crystal	space group	case	theory	remark	result
diamond cubic Si	Fd3̄m	Y interstitial, charge +1, spin 1, about C3v symmetry, nucleus: Si with 4 Si at 2.34 to 2.54 Å and 1 Y at 2.82 Å, 2.82 Å from the atom with the most spin, mean of 3 alike	HSE06	the ground state is unsure	net spin on the atom (in its Voronoi cell) 0.079 electrons; net p spin on the atom (in its PAW sphere) 0.012 electrons; net d spin on the atom (in its PAW sphere) 0.004 electrons
m-HfO₂	-	Ti interstitial, charge +1, spin 1/2, about Ci symmetry, nucleus: Hf with 7 O at 2.03 to 2.25 Å, 4.95 Å from the atom with the most spin, mean of 2 alike	r2SCAN on HSE06 geometries	-	net spin on the atom (in its Voronoi cell) 0.002 electrons
4H-SiC	P63mc	F on C's site next to interstitial N, 4H polytype, charge +1, spin 1/2, on the hexagonal site of C, about Cs symmetry, nucleus: Si with 1 N at 1.78 Å and 3 C at 1.86 to 1.87 Å, 1.78 Å from the atom with the most spin	HSE06	a lower, rearranged state exists	net spin on the atom (in its Voronoi cell) 0.000 electrons; net s spin on the atom (in its PAW sphere) -0.003 electrons; net p spin on the atom (in its PAW sphere) -0.010 electrons; net d spin on the atom (in its PAW sphere) 0.010 electrons
zinc-blende SiGe	F-43m	C on Si's site next to a vacancy of Si, an ordered alloy, charge -1, spin 1/2, about Cs symmetry, nucleus: Si with 4 Ge at 2.39 to 2.45 Å, 2.42 Å from the atom with the most spin, mean of 2 alike	DD-PBE0 on HSE06 geometries	the ground state is unsure; may be spin-contaminated	net spin on the atom (in its Voronoi cell) 0.029 electrons
low quartz (SiO₂)	-	Zr–H defect pair (Zr_{Si}–Hᵢ), charge 0, spin 1/2, about C1 symmetry, nucleus: Si with 4 O at 1.61 to 1.62 Å, 4.93 Å from the atom with the most spin	DD-PBE0 on HSE06 geometries	this charge is never the stable one	net spin on the atom (in its Voronoi cell) 0.003 electrons
beta-Si3N4	P63/m	P on Si's site, charge 0, spin 1/2, about C1 symmetry, nucleus: Si with 4 N at 1.73 to 1.79 Å, 2.59 Å from the atom with the most spin	PBEsol on HSE06 geometries	this charge is never the stable one	net spin on the atom (in its Voronoi cell) 0.111 electrons